Relaxed structures from a DFT study of the etch step (*Sb)2(*SbBr)GaBr → the surface without it + GaBr(g) (GaBr leaving; once the site has reacted with 1 Br2) on bare GaSb(110)

They can include metastable forms and reference structures, such as a clean host or a free molecule. Learned potentials proposed many of the starting structures, and made any amorphous part.

A slab (BrGa29Sb30), relaxed in r2SCAN+rVV10 with the first 24 atoms held:
60
Lattice="12.9496 0 0 0 12.209 0 0 0 25" pbc="T T F"
Sb 2.157 4.775 6.002
Sb 6.475 4.777 6
Sb 10.793 4.775 6.002
Sb 2.159 10.876 6
Sb 6.475 10.875 6.001
Sb 10.791 10.876 6
Ga 0 3.484 6.759
Ga 4.317 3.487 6.758
Ga 8.633 3.487 6.758
Ga 0 9.585 6.756
Ga 4.316 9.586 6.758
Ga 8.633 9.586 6.758
Sb 0 1.48 8.437
Sb 4.318 1.482 8.436
Sb 8.632 1.482 8.436
Ga 2.156 6.043 8.356
Ga 6.475 6.041 8.355
Ga 10.794 6.043 8.356
Sb 0 7.59 8.443
Sb 4.316 7.584 8.438
Sb 8.634 7.584 8.438
Ga 2.16 12.147 8.35
Ga 6.475 12.145 8.352
Ga 10.789 12.147 8.35
Sb 2.137 4.537 10.503
Ga 4.283 3.019 10.58
Ga 8.63 3.016 10.6
Ga 12.921 2.995 10.593
Sb 6.462 4.54 10.568
Sb 10.789 4.562 10.582
Ga 0.055 9.094 10.634
Ga 4.366 9.129 10.616
Ga 8.614 9.197 10.564
Sb 2.199 10.661 10.569
Sb 10.817 10.653 10.583
Sb 6.448 10.803 10.68
Sb 8.723 7.584 12.646
Sb 12.859 1.345 12.674
Ga 6.597 6.039 12.748
Sb 8.629 1.544 12.814
Ga 2.33 5.837 12.787
Ga 10.893 6.039 12.801
Sb 0.163 7.472 12.771
Sb 4.39 7.53 12.761
Ga 2.133 12.135 12.772
Sb 4.075 1.75 12.88
Ga 10.682 12.04 12.852
Ga 6.354 0.124 13.006
Ga 0.288 3.346 14.281
Ga 9.048 3.586 14.439
Ga 0.01 9.521 14.403
Ga 4.3 9.568 14.405
Ga 8.578 9.43 14.47
Sb 2.856 3.868 14.618
Sb 6.77 4.746 15.083
Sb 2.141 10.866 15.131
Sb 11.224 4.806 15.176
Sb 10.765 10.743 15.19
Sb 6.451 10.833 15.206
Br 7.764 6.847 16.28

A slab (BrGa29Sb30), relaxed in r2SCAN+rVV10 with the first 24 atoms held:
60
Lattice="12.9496 0 0 0 12.209 0 0 0 25" pbc="T T F"
Sb 2.157 4.775 6.002
Sb 6.475 4.777 6
Sb 10.793 4.775 6.002
Sb 2.159 10.876 6
Sb 6.475 10.875 6.001
Sb 10.791 10.876 6
Ga 0 3.484 6.759
Ga 4.317 3.487 6.758
Ga 8.633 3.487 6.758
Ga 0 9.585 6.756
Ga 4.316 9.586 6.758
Ga 8.633 9.586 6.758
Sb 0 1.48 8.437
Sb 4.318 1.482 8.436
Sb 8.632 1.482 8.436
Ga 2.156 6.043 8.356
Ga 6.475 6.041 8.355
Ga 10.794 6.043 8.356
Sb 0 7.59 8.443
Sb 4.316 7.584 8.438
Sb 8.634 7.584 8.438
Ga 2.16 12.147 8.351
Ga 6.475 12.145 8.352
Ga 10.789 12.147 8.351
Sb 2.132 4.53 10.501
Ga 8.617 9.22 10.54
Ga 4.281 3.015 10.582
Ga 8.629 3.008 10.608
Ga 12.916 2.985 10.597
Sb 6.461 4.536 10.573
Sb 10.788 4.555 10.58
Ga 0.051 9.099 10.631
Ga 4.364 9.133 10.613
Sb 2.196 10.662 10.568
Sb 10.819 10.668 10.592
Sb 6.445 10.809 10.681
Sb 8.732 7.598 12.596
Sb 12.847 1.334 12.682
Ga 6.604 6.069 12.73
Sb 8.618 1.546 12.833
Ga 2.334 5.833 12.781
Ga 10.895 6.047 12.785
Sb 0.167 7.472 12.765
Sb 4.385 7.537 12.755
Ga 2.123 12.13 12.772
Sb 4.069 1.739 12.878
Ga 10.666 12.024 12.89
Ga 6.345 0.115 13.02
Ga 0.303 3.334 14.281
Ga 9.06 3.605 14.439
Ga 12.941 9.508 14.412
Ga 4.279 9.573 14.408
Ga 8.54 9.325 14.526
Sb 2.869 3.862 14.611
Sb 6.841 4.872 15.111
Sb 2.12 10.865 15.132
Sb 11.246 4.815 15.16
Sb 10.729 10.687 15.21
Sb 6.441 10.811 15.211
Br 7.941 7.01 16.235

A slab (BrGa29Sb30), relaxed in r2SCAN+rVV10 with the first 24 atoms held:
60
Lattice="12.9496 0 0 0 12.209 0 0 0 25" pbc="T T F"
Sb 2.157 4.775 6.002
Sb 6.475 4.777 6
Sb 10.793 4.775 6.002
Sb 2.159 10.876 6
Sb 6.475 10.875 6.001
Sb 10.791 10.876 6
Ga 0 3.484 6.759
Ga 4.317 3.487 6.758
Ga 8.633 3.487 6.758
Ga 0 9.585 6.756
Ga 4.316 9.586 6.758
Ga 8.633 9.586 6.758
Sb 0 1.48 8.437
Sb 4.318 1.482 8.436
Sb 8.632 1.482 8.436
Ga 2.156 6.043 8.356
Ga 6.475 6.041 8.355
Ga 10.794 6.043 8.356
Sb 0 7.59 8.443
Sb 4.316 7.584 8.438
Sb 8.634 7.584 8.438
Ga 2.16 12.147 8.351
Ga 6.475 12.145 8.352
Ga 10.789 12.147 8.351
Sb 2.132 4.532 10.502
Ga 8.618 9.214 10.547
Ga 4.28 3.015 10.581
Ga 8.629 3.012 10.605
Ga 12.916 2.987 10.596
Sb 6.459 4.537 10.572
Sb 10.788 4.558 10.581
Ga 0.052 9.098 10.632
Ga 4.363 9.133 10.613
Sb 2.196 10.662 10.569
Sb 10.819 10.665 10.591
Sb 6.447 10.806 10.68
Sb 8.73 7.593 12.609
Sb 12.852 1.34 12.683
Ga 6.603 6.061 12.734
Sb 8.623 1.548 12.828
Ga 2.333 5.836 12.781
Ga 10.895 6.044 12.791
Sb 0.166 7.473 12.767
Sb 4.386 7.535 12.756
Ga 2.127 12.131 12.773
Sb 4.072 1.74 12.878
Ga 10.671 12.03 12.882
Ga 6.352 0.117 13.015
Ga 0.301 3.343 14.282
Ga 9.055 3.603 14.44
Ga 12.948 9.515 14.408
Ga 4.285 9.571 14.407
Ga 8.55 9.354 14.508
Sb 2.869 3.867 14.612
Sb 6.821 4.841 15.106
Sb 2.128 10.866 15.134
Sb 11.239 4.813 15.168
Sb 10.739 10.703 15.205
Sb 6.444 10.818 15.21
Br 7.892 6.971 16.244
